Computed values

compound; symmetry; functional; average volume per atom [Å3/atom]
K2SrSnCl6; P4/mmm; GGA-PBE; 35.7